Computed values

## CoIr2NiSi4 in #6
GGA-PBE results
mean atomic volume: 13.4 Å³/atom